{"compound": "BaGeO3", "space_group": "P-1", "method": "r2SCAN shifted to the HSE06 gap", "refractive index at 589 nm nearly normal to the ac plane": 1.75, "n(589 nm) at 7° from the a axis": 1.76, "refractive index at 589 nm at 4° to the c axis": 1.76}
{"compound": "Zn2PbRb2Se4", "space_group": "C2/m", "method": "r2SCAN+rVV10 shifted to the HSE06 gap", "principal refractive index at 589 nm (axis nearly normal to the ab plane)": 2.59, "real part of the refractive index for E ∥ b at 589 nm": 2.68, "n(589 nm) at 6° from the a axis": 2.72}
{"compound": "C24H26N8", "space_group": "P-1", "method": "r2SCAN+rVV10 shifted to the HSE06 gap", "real part of the refractive index at 589 nm with the electric field 32° off the b axis": 1.54, "refractive index at 589 nm at 32° to the c axis": 1.89, "n(589 nm) at 34° from the a axis": 2.04}
{"compound": "PdMg2H4", "space_group": "C2/c", "method": "r2SCAN shifted to the HSE06 gap", "real part of the refractive index for E ∥ b at 589 nm": 2.60, "refractive index at 589 nm at 33° to the c axis": 2.65, "n(589 nm) at 57° from the a axis": 2.77}
{"compound": "CaAlSiO5H", "space_group": "P2_12_12_1", "method": "r2SCAN shifted to the HSE06 gap", "refractive index at 589 nm for light polarized along a": 1.70, "real part of the refractive index for E ∥ b at 589 nm": 1.71, "refractive index along the c axis at 589 nm": 1.71}
{"compound": "SrSHI", "space_group": "P6_3mc", "method": "r2SCAN+rVV10 shifted to the HSE06 gap", "n_o(589 nm)": 1.92, "refractive index along the c axis at 589 nm": 1.91}
{"compound": "HfCu2SeS2", "space_group": "C2/m", "method": "r2SCAN shifted to the HSE06 gap", "real part of the refractive index for E ∥ b at 589 nm": 3.30, "n(589 nm) at 32° from the a axis": 3.39, "refractive index at 589 nm at 37° to the c axis": 3.63}
{"compound": "LaBi3Se6", "space_group": "P21/m", "method": "r2SCAN shifted to the HSE06 gap + spin-orbit coupling", "real part of the refractive index for E ∥ b at 589 nm": 4.15, "n(589 nm) at 52° from the a axis": 4.29, "refractive index at 589 nm at 33° to the c axis": 4.60}
{"compound": "Mo2AgRb3O8", "space_group": "P-3m1", "method": "r2SCAN shifted to the HSE06 gap", "n_o(589 nm)": 1.87, "refractive index along the c axis at 589 nm": 1.89}
{"compound": "K3ErY2Se6", "space_group": "C2/m", "method": "r2SCAN+rVV10 shifted to the HSE06 gap", "n(589 nm, E ⊥ ab)": 2.29, "refractive index at 589 nm for light polarized along a": 2.45, "real part of the refractive index for E ∥ b at 589 nm": 2.45}
{"compound": "CsGe2VBr8", "space_group": "P-3", "method": "r2SCAN+U+rVV10 shifted to the HSE06 gap", "n_o(589 nm)": 2.46, "refractive index along the c axis at 589 nm": 2.18}
{"compound": "Cs2ThSnTe4", "space_group": "P2/m", "method": "r2SCAN+rVV10 shifted to the HSE06 gap", "principal refractive index at 589 nm (axis nearly normal to the ab plane)": 2.83, "real part of the refractive index for E ∥ b at 589 nm": 3.58, "n(589 nm) at 3° from the a axis": 3.85}
{"compound": "Y5Nb2O12", "space_group": "C2/m", "method": "r2SCAN shifted to the HSE06 gap", "real part of the refractive index for E ∥ b at 589 nm": 0.49, "refractive index along the c axis at 589 nm": 1.71, "n(589 nm) for E ⊥ bc": 2.14}
{"compound": "C17H15BrO3", "space_group": "P-1", "method": "r2SCAN+rVV10 shifted to the HSE06 gap", "refractive index at 589 nm at 34° to the c axis": 1.75, "n(589 nm) at 45° from the a axis": 1.95, "refractive index at 589 nm nearly normal to the ac plane": 2.45}
{"compound": "Fe2Sr3O6", "space_group": "R-3c", "method": "r2SCAN+U shifted to the HSE06 gap", "n_o(589 nm)": 2.03, "refractive index along the c axis at 589 nm": 2.23}
{"compound": "Au2ZnF8", "space_group": "C2/m", "method": "r2SCAN+rVV10 shifted to the HSE06 gap", "n(589 nm, E ⊥ ab)": 1.57, "real part of the refractive index for E ∥ b at 589 nm": 1.85, "refractive index at 589 nm for light polarized along a": 1.88}